DFT results

According to LAK on r2SCAN geometries, the F-43m AlSb host with germanium incorporated at 3.12% of the aluminum lattice positions (5.4×10²⁰ cm⁻³) (periodic array of neutral dopants, at the undoped r2SCAN+rVV10 lattice, no spin-orbit coupling) (remark: not checked against measurements) has a relative conduction band velocity at E_F assuming one electron per dopant (doped over undoped, with the dopant-array band-folding correction) of 0.99, an unfolded CB spectral weight at E_F assuming 1 e⁻ per dopant of 79 %, a Ge-derived fraction of the conduction band (CB) at the nominal Fermi level for one electron per impurity of 3.7 % and a projection of the pristine host conduction band onto the atom the dopant replaces, at the Fermi energy assuming one electron per dopant of 1.3 %.
According to LAK on r2SCAN geometries, the F-43m InSb host with silicon incorporated at 1.56% of the indium lattice positions (2.3×10²⁰ cm⁻³) (periodic array of neutral dopants, at the undoped r2SCAN+rVV10 lattice, no spin-orbit coupling) (remark: not checked against measurements; the band is ill-defined at some k-points) has a v_doped/v_undoped (band velocity at the Fermi surface, supercell folding corrected) of 1, a Bloch character of the unfolded band at the Fermi energy of 94 %, a Si character of the band at the Fermi surface of 2.2 % and a fraction of the band on the replaced host atom prior to doping, at the Fermi surface of 0.8 %.
At the TASK on r2SCAN geometries level, In_Ga-doped α-Ga2O3 (R-3c) at 3.12% Ga-site occupancy (1.3×10^21 cm^-3) (periodic array of neutral dopants, at the undoped r2SCAN lattice, no spin-orbit coupling) (remark: not checked against measurements) shows a relative conduction band velocity at E_F assuming one electron per dopant (doped over undoped, with the dopant-array band-folding correction) of 1, an unfolded CB spectral weight at E_F assuming 1 e⁻ per dopant of 99 %, an In-derived fraction of the conduction band (CB) at the nominal Fermi level for one electron per impurity of 2.5 % and a projection of the pristine host conduction band onto the atom the dopant replaces, at the Fermi energy assuming one electron per dopant of 1.7 %.
At the DFT-r2SCAN level, In2O3 (Ia-3) with Si on 1.56% of the In sites (4.8×10²⁰ cm⁻³) (periodic array of neutral dopants, site beside 6 O, at the undoped r2SCAN lattice, site symmetry -3, no spin-orbit coupling) (remark: not checked against measurements; another form is close in energy, and other methods may prefer it) shows a v_doped/v_undoped (band velocity at the Fermi surface, supercell folding corrected) of 1, a Bloch character of the unfolded band at the Fermi energy of 98 %, a Si character of the band at the Fermi surface of 0.4 % and a fraction of the band on the replaced host atom prior to doping, at the Fermi surface of 0.9 %.